amorphous InGaZnO4 of low density (5.53 g/cm³), Ga atom (bonded to 4 O; 3.12 Å from the defect) at interstitial H (charge +1; as a hydroxyl; nearest metals Ga at 2.4 Å, Ga at 2.6 Å, Zn at 2.6 Å, Zn at 2.9 Å and Ga at 3.0 Å); HSE06 on r2SCAN geometries (remark: such values missed their lab check; a learned potential made the glass); ⁷¹Ga C_Q: 15.2 MHz